Task: estimate the r2SCAN+rVV10 result for a shorted capacitor of polar (Pca21) ZrO2 (111) between W-ended WN(0001) electrodes (6 cation planes thick, NiAs-type WN strained to fit the film, abrupt single-domain model, polarization counted from cubic fluorite, planes counted from the interface that the polarization points away from) (remark: not checked against measurements).
Answer: mean cation Bader charge in cation plane 1 2.52 e, mean cation Bader charge in cation plane 2 2.68 e, mean cation Bader charge in cation plane 3 2.68 e, mean cation Bader charge in cation plane 4 2.68 e, mean cation Bader charge in cation plane 5 2.68 e and mean cation Bader charge in cation plane 6 2.41 e

Q: What does r2SCAN+rVV10 give for a wurtzite AlN (0001) film sandwiched between short-circuited LaO-terminated LaNiO3(001) electrodes (8 cation planes thick, cubic perovskite LaNiO3 strained to fit the film, abrupt single-domain model, planes counted from the interface that the polarization points away from) (remark: not checked against measurements; an electrode reconstructed)?
A: The mean cation Bader charge in cation plane 1 is 2.38 e, the mean cation Bader charge in cation plane 2 is 2.40 e, the mean cation Bader charge in cation plane 3 is 2.40 e, the mean cation Bader charge in cation plane 4 is 2.40 e, the mean cation Bader charge in cation plane 5 is 2.40 e and the mean cation Bader charge in cation plane 6 is 2.40 e.